Simulation summary

2H-silicon carbide(11-20) slab (space group P63mc, no. 186), outermost layer SiC, subsurface SiC, from the bulk band edges
functional: HSE06 hybrid DFT
IP: 6.2 eV
measured: SiC (phase not stated): ionisation energy 6.5 eV (approximate value)

K2Mg2Si2O7(0001) slab (space group P-31m, no. 162), outermost layer a half layer of K2O, subsurface Si, from the bulk band edges
functional: r2SCAN meta-GGA
IP: 4.8 eV

Ba2Mn2OSe2F2(101) slab (space group I4/mmm, no. 139), outermost layer MnO, subsurface Ba, from the bulk band edges
functional: r2SCAN meta-GGA
IP: 3.0 eV

KSmS2(10-14) slab (space group R-3m, no. 166), outermost layer S, subsurface KSm, from the bulk band edges
functional: r2SCAN+rVV10
remark: 4f levels left out
IP: 5.1 eV

Fe2(SO4)3 (ferric sulfate) (space group R-3, no. 148), (01-12) facet, outermost layer a half layer of O, subsurface O, from the bulk band edges
functional: r2SCAN+U
IP: 9.1 eV

SrCaCu2As2(0001) slab (space group P-3m1, no. 164), outermost layer a half layer of Ca, subsurface CuAs, from the bulk band edges
functional: HSE06 hybrid DFT
remark: The ionisation energy lies outside the usual range, so it may be wrong
IP: 1.3 eV

AgNbO(SeO3)2(100) slab (space group Cmcm, no. 63), outermost layer Se, subsurface O, from the bulk band edges
functional: HSE06 hybrid DFT
IP: 5.8 eV

ordered In0.25Al0.75Sb(100) slab (space group P-43m, no. 215), outermost layer Al (out of InAl), subsurface 2 Sb, from the bulk band edges
functional: r2SCAN+rVV10
IP: 5.3 eV

RbInS2(111) slab (space group C2/c, no. 15), outermost layer In, subsurface 2 Rb, from the bulk band edges
functional: HSE06 hybrid DFT
IP: 5.3 eV

Ag2MgGeTe4(110) slab (space group I-42m, no. 121), outermost layer MgGeTe2, subsurface Te, from the bulk band edges
functional: r2SCAN+rVV10
IP: 5.2 eV

KInTe2(211) slab (space group I4/mcm, no. 140), outermost layer KIn, subsurface Te, from the bulk band edges
functional: r2SCAN+rVV10
IP: 4.8 eV

C2H10AlB5N2O10(100) slab (space group Pc, no. 7), outermost layer H, subsurface OH2, from the bulk band edges
functional: HSE06 hybrid DFT
IP: 7.3 eV